We ran r2SCAN on a freestanding (110) thin film (t = 1.46 nm) of OsSi [Pm-3m] (7 atomic layers, 300 K, current along [001], by projection on atomic spheres) and found that its share of the ballistic conductance (layer 7 from the top, Os/Si) is 25.6 %.

We ran r2SCAN on a freestanding (110) thin film (t = 3.1 nm) of ScAl [Pm-3m] (13 atomic layers, 300 K, current along [001], by projection on atomic spheres) and found that its share of the ballistic conductance (layer 1 from the top, Al/Sc) is 9.6 %, its share of the ballistic conductance (layer 2 from the top, Al/Sc) is 9.5 %, its share of the ballistic conductance (layer 3 from the top, Al/Sc) is 7.3 %, its share of the ballistic conductance (layer 4 from the top, Al/Sc) is 5.9 %, its share of the ballistic conductance (layer 5 from the top, Al/Sc) is 7.0 % and its share of the ballistic conductance (layer 6 from the top, Al/Sc) is 7.1 %.

We ran r2SCAN on a freestanding (111) thin film (t = 3.11 nm) of Ir [Fm-3m] (14 atomic layers, with 7.8 F atoms/nm² adsorbed in an ordered layer on the top face, 300 K, current along [10-1], by projection on atomic spheres) and found that its share of the ballistic conductance (layer 12 from the top) is 6.4 %, its share of the ballistic conductance (layer 13 from the top) is 7.8 % and its share of the ballistic conductance (layer 14 from the top) is 9.1 %.

When a freestanding (100) thin film (t = 1.75 nm) of CoSi [P2_13] (32 atomic layers, both faces Co/Si-terminated and cut 0.87 Å above the next Co/Si layer, with 5.2 F atoms/nm² adsorbed in an ordered layer on the top face, 300 K, current along the more conductive in-plane <100> axis, by projection on atomic spheres) is calculated with r2SCAN (remark: magnetic here, unlike the bulk, perhaps spuriously; functionals differ widely on its moments), the share of the ballistic conductance (layer 30 from the top, Si) is 1.4 %, the share of the ballistic conductance (layer 31 from the top, Si) is 1.4 % and the share of the ballistic conductance (layer 32 from the top, Co) is 6.5 %.

We ran r2SCAN on a freestanding (001) thin film (t = 2.98 nm) of TiSi2 [Fddd] (with a the shortest axis and c the longest, 14 atomic layers, with 5.1 H atoms/nm² adsorbed in an ordered layer on the top face, 300 K, current along [1-10], by projection on atomic spheres) and found that its share of the ballistic conductance (layer 12 from the top, Ti/Si) is 6.4 %, its share of the ballistic conductance (layer 13 from the top, Ti/Si) is 6.1 % and its share of the ballistic conductance (layer 14 from the top, Ti/Si) is 10.4 %.

We ran r2SCAN on a freestanding (10-10) thin film (t = 1.61 nm) of TaSi2 [P6_222] (23 atomic layers, both faces Si-terminated and cut 0.66 Å above the next Si layer, 300 K, current along [1-210], by projection on atomic spheres) and found that its share of the ballistic conductance (layer 1 from the top, Si) is 4.7 %, its share of the ballistic conductance (layer 2 from the top, Si) is 1.0 %, its share of the ballistic conductance (layer 3 from the top, Ta) is 14.2 %, its share of the ballistic conductance (layer 4 from the top, Si) is 1.2 %, its share of the ballistic conductance (layer 5 from the top, Si) is 1.1 % and its share of the ballistic conductance (layer 6 from the top, Ta) is 5.0 %.

We ran r2SCAN on a freestanding (11-20) thin film (t = 1.49 nm) of Al3Ir [P6_3/mmc] (7 atomic layers, 300 K, current along [1-100], by projection on atomic spheres) and found that its share of the ballistic conductance (layer 1 from the top, Al/Ir) is 22.4 %, its share of the ballistic conductance (layer 2 from the top, Al/Ir) is 12.8 %, its share of the ballistic conductance (layer 3 from the top, Al/Ir) is 10.6 % and its share of the ballistic conductance (layer 4 from the top, Al/Ir) is 8.5 %.

We ran r2SCAN on a freestanding (100) thin film (t = 1.12 nm) of PdSi [Pnma] (16 atomic layers, both faces Si-terminated and cut 0.97 Å above the next Pd layer, 300 K, current along [010], by projection on atomic spheres) and found that its share of the ballistic conductance (layer 7 from the top, Pd) is 7.4 % and its share of the ballistic conductance (layer 8 from the top, Si) is 2.5 %.